Calculated properties

monoclinic NaTi2Ta2N5 (C2/m), (30-1) face by r2SCAN -> γ_surf 1.18 J m-2
tetragonal CaPt2Ga2 (I4/mmm), (112) face by r2SCAN -> γ_surf 1.09 J m-2
monoclinic Cu2Ta4O11 (C2/c), (110) face by r2SCAN+U -> γ_surf 1.20 J m-2
hexagonal Ni3Te (P6_3/mmc), (11-20) face by r2SCAN+rVV10 (remark: perhaps lowered by a distortion) -> γ_surf 0.93 J m-2
orthorhombic ordered Cd0.25Zn0.75S (Pmn2_1), (210) face by r2SCAN+rVV10 -> γ_surf 0.60 J m-2
PbCu16Zn8Si7Te32 (P-42m), (111) surface by r2SCAN -> γ_surf 0.42 J m-2
triclinic (VO)2(SO4)2·H2O (P-1), (001) face by r2SCAN+U+rVV10 -> γ_surf 0.19 J m-2
triclinic Zn7Ge(SH)8Cl8 (P1), (100) face by r2SCAN (remark: perhaps lowered by a distortion) -> γ_surf 0.21 J m-2